defect chalcopyrite mercury gallium selenide / DFT-r2SCAN / net magnetic moment 0.00 μB per atom
Mo1 Te2 Zr6 (No. 189) / DFT-PBEsol / net magnetic moment 0.00 μB per atom
Al1 In1 Zn1 Zr1 (No. 47) / DFT-r2SCAN / net magnetic moment 0.00 μB per atom
Ga3Sb2HTe (Cmc21) / r2SCAN+D4 / net magnetic moment 0.00 μB per atom
KSnC3Sb (P-3m1) / r2SCAN+rVV10 / net magnetic moment 0.00 μB per atom
Al1 B2 Mo2 Re1 Si3 (No. 38) / DFT-r2SCAN / net magnetic moment 0.00 μB per atom
YInS3 (R-3) / r2SCAN+rVV10 / net magnetic moment 0.00 μB per atom
Cu3 Se2 Tl1 (No. 12) / DFT-r2SCAN / net magnetic moment 0.00 μB per atom
Hf6 Pb2 Ru1 (No. 189) / DFT-r2SCAN / net magnetic moment 0.00 μB per atom
Mg1 Sc2 Te4 (No. 227) / r2SCAN+rVV10 / net magnetic moment 0.00 μB per atom
strontium trisulfide (No. 41) / DFT-r2SCAN / net magnetic moment 0.00 μB per atom
O6 W1 Zn3 (No. 148) / DFT-HSE06 / net magnetic moment 0.00 μB per atom
Ag1 F4 La1 (No. 11) / DFT-r2SCAN / net magnetic moment 0.00 μB per atom
BiInTeSe2 (R3m) / r2SCAN+rVV10 / net magnetic moment 0.00 μB per atom
K3SBr (Pm-3m) / r2SCAN+rVV10 / net magnetic moment 0.00 μB per atom
H1 Hg1 O5 V1 Zn1 (No. 62) / r2SCAN+rVV10 / net magnetic moment 0.00 μB per atom
Mo2 N2 Sr1 (No. 164) / DFT-PBEsol / net magnetic moment 0.00 μB per atom
D03 YMg3 (No. 225) / DFT-r2SCAN / net magnetic moment 0.00 μB per atom
iron tetraphosphide (No. 20) / DFT-r2SCAN / net magnetic moment 0.00 μB per atom
Ac2 O9 Zr3 (No. 13) / DFT-r2SCAN / net magnetic moment 0.00 μB per atom
Al1 V2 (No. 139) / DFT-r2SCAN / net magnetic moment 0.00 μB per atom
Hf1 S3 Sn1 (No. 62) / r2SCAN+rVV10 / net magnetic moment 0.00 μB per atom
LiPd2Al (P4/mmm) / DFT-r2SCAN / net magnetic moment 0.00 μB per atom
Ba3 Ge1 O1 (No. 62) / r2SCAN+rVV10 / net magnetic moment 0.00 μB per atom
Bi2 Sb2 Te3 (No. 166) / rev-vdW-DF2 / net magnetic moment 0.00 μB per atom
Br1 Ge1 I1 (No. 62) / DFT-r2SCAN / net magnetic moment 0.00 μB per atom
Sr8Bi4Ta3SbO24 (P-1) / DFT-HSE06 / net magnetic moment 0.00 μB per atom
Ge1 Li1 Tb3 Te3 (No. 221) / DFT-r2SCAN (remark: 4f moments left out) / net magnetic moment 0.00 μB per atom
Hg3SbS4Cl (R3m) / r2SCAN+rVV10 / net magnetic moment 0.00 μB per atom
barium disulfide (No. 140) / r2SCAN+rVV10 / net magnetic moment 0.00 μB per atom
Hg1 In2 Se2 (No. 194) / r2SCAN+rVV10 / net magnetic moment 0.00 μB per atom
C4 N4 Ni1 Pb1 (No. 13) / r2SCAN+rVV10 / net magnetic moment 0.00 μB per atom